DFT results

Calculations on K on Ga's site in GaAlSb2 (P-4m2) (an ordered alloy) with HSE06 (remark: a charge may not be stable) yield a zero-phonon line (ZPL) for electron capture at q = -1 of 0.55 eV, a lattice reorganization energy λ (e⁻ capture, initial q = -1) of 0.28 eV, a ⟨ħω⟩ (e⁻ capture, initial q = -1) of 12 meV, a Huang–Rhys factor (lower bound) for electron capture in the -1 charge state of 23.5 and a classical electron capture barrier for charge state -1 of 0.06 eV.
With rev-vdW-DF2, we obtain for the band of the antisymmetric Mo-F stretch of F bonded to Mo (one mode per cell) at the reacting site after the step MoF6 → MoF5* + F* on bare monoclinic HfO2 (-111) slab (1.3 nm² supercell) (remark: not checked against measurements; other bonds also changed, which the equation doesn't show; the product may have lower forms) an IR intensity per cell from the dynamic dipole normal to the surface of 0.0 km/mol.
Calculations on Y on La's site next to Zr on La's site in hexagonal La2O3 (P-3m1) (charge 0, spin 1/2, about Cs symmetry, nucleus: O with 1 Zr at 2.12 Å, 1 Y at 2.25 Å and 2 La at 2.43 Å, 2.12 Å from the atom with the most spin) with HSE06 (remark: this charge is never the stable one) yield a Fermi contact hyperfine coupling a_iso of ¹⁷O of -3.95 MHz, an anisotropic ¹⁷O hyperfine coupling constant b (A∥ = a + 2b) of -4.53 MHz, a nuclear quadrupole coupling constant of ¹⁷O of -0.54 MHz, an EFG asymmetry parameter η of 0.70, an atomic spin population (Voronoi partitioning) of 0.065 electrons and a s-orbital spin population in the atom's PAW sphere of 0.001 electrons.
With r²SCAN, we obtain for anion-site As-doped (4.17%) layered hexagonal Al0.75Sc0.25N, constrained flat (fully relaxed Al36Sc12N46As2 supercell, one special quasi-random structure) (remark: not checked against measurements) an a-axis lattice constant of 3.426 Å and a c-axis lattice constant of 4.366 Å.
With ωB97X-D3(BJ), we obtain for the abstraction reaction RhH(CO)4 + NH2 → Rh(CO)4 + NH3 in the gas phase a Δ_rS(298 K, 1 bar) of 3.6 J/(mol K) and a ZPE correction to ΔH_rxn of 15.9 kJ/mol.
With B3LYP-D4/C-PCM, we obtain for the third transition state in the aqueous cleavage of the Ti-N bond of Ti(OH)3-NHTi(OH)3 (a cluster model of the oxidised surface of a nitride of Ti) by H2SO4 (3 further explicit waters, etchant at 1 mol/L, its parts already together, a path on which the metal first binds the new group; at this point: Ti-N breaks) an internuclear distance of the scissile Ti–N bond to the leaving group of 3.024 Å and a magnitude of the imaginary frequency ν‡ of 78 cm^-1.
With r2SCAN+rVV10//rev-vdW-DF2, we obtain for the dissociation of adsorbed H2O into adsorbed OH and H on CH2CHCH2-precovered Ir(111) (2.9 CH2CHCH2 per nm²) (1.03 nm² surface supercell) (remark: the same calculation in rev-vdW-DF2 missed its lab check on clean surfaces' barriers; it binds differently on the clean surface) a ΔE_TS relative to the clean surface (gas-phase reference for both) of -0.05 eV.
With LAK on r2SCAN geometries, we obtain for a Zn atom (bonded to 4 O; 3.41 Å from the defect) at an O vacancy holding one H (charge +1; as H on metal; the missing O was bonded to 2 Ga and 1 Zn; nearest metals Ga at 1.7 Å, Zn at 2.0 Å, Ga at 2.5 Å, Zn at 2.9 Å and Ga at 3.1 Å) in amorphous oxide of Ga and Zn in the atomic ratio 2:1 (remark: such values missed their lab check; a learned potential made the glass; includes a lasting rearrangement of the glass) an electric quadrupole interaction constant C_Q(⁶⁷Zn) of -21.3 MHz.
Calculations on the vapor-phase exchange reaction of ReCl5 with SiH3N(CH3)2 yielding Re(N(CH3)2)Cl4 and SiH3Cl with ωB97X-D3(BJ) yield a Δ_rS(298 K, 1 bar) of -2.5 J/(mol K) and a ZPE correction to ΔH_rxn of 0.7 kJ/mol.
Calculations on the Si-Sb pair (Si_i–Sb_Si) in diamond cubic Si (N↑ − N↓ equivalent to 1 μB at q = +2 and 0 μB at q = +1) with HSE06 (remark: it has rearranged away from the named sites; the pair isn't bound at some charges; from an extrapolated curve; such barriers missed their lab check, and real ones can be far lower) yield a classical barrier to hole trapping by the defect in charge state +1, from configuration-coordinate curves of 0.01 eV.
Calculations on a Zn atom (bonded to 4 O; 3.91 Å from the defect) at interstitial H (charge +1; as a hydroxyl; nearest metals Ga at 2.4 Å, Zn at 2.4 Å, Zn at 2.5 Å, Zn at 2.9 Å and Zn at 3.0 Å) in amorphous oxide of Ga and Zn in the atomic ratio 1:2 with HSE06 on r2SCAN geometries (remark: such values missed their lab check; a learned potential made the glass; includes a lasting rearrangement of the glass) yield an electric quadrupole interaction constant C_Q(⁶⁷Zn) of 28.8 MHz.
With r2SCAN on r2SCAN+rVV10 geometries, we obtain for intact adsorbed tBuCOOH on hydroxylated α-Al2O3(0001) slab carrying 15.3 bridging OH groups per square nanometer of surface (θ = 0.73 nm⁻²) an E_vac(with adsorbate) − E_vac(without adsorbate) of 0.10 eV.